DFT results

DD-PBE0 on HSE06 geometries predicts that a defect pair of phosphorus-site sulfur and a gallium vacancy in cubic GaP (charge 0, spin 1, about C3v symmetry, nucleus: P with 3 Ga at 2.34 to 2.36 Å, with the most spin, mean of 3 alike) (remark: the isotropic part lacks core polarization) has an isotropic ³¹P hyperfine coupling a of 209 MHz and an axial ³¹P hyperfine coupling b (A∥ = a + 2b) of 70.3 MHz.
DD-PBE0 on HSE06 geometries predicts that P on C's site next to vanadium (V, which isn't a vacancy) on Si's site in 4H-SiC in P63mc (4H polytype, charge +1, spin 1/2, on the quasi-cubic site of C and the quasi-cubic site of Si, about Cs symmetry, nucleus: P with 3 Si at 2.17 Å and 1 V at 2.31 Å, part of the defect, 2.31 Å from the atom with the most spin) (remark: the isotropic part lacks core polarization) has an isotropic ³¹P hyperfine coupling a of -72.2 MHz and an axial ³¹P hyperfine coupling b (A∥ = a + 2b) of -2.36 MHz.
r2SCAN on HSE06 geometries gives phosphorus-site silicon in zinc-blende InP (charge 0, spin 1/2, about Cs symmetry, nucleus: P with 4 In at 2.56 to 2.59 Å, 4.14 Å from the atom with the most spin, mean of 2 alike) (remark: sensitive to the k-mesh; the isotropic part lacks core polarization) an isotropic ³¹P hyperfine coupling a of 30.4 MHz and an axial ³¹P hyperfine coupling b (A∥ = a + 2b) of 19.6 MHz.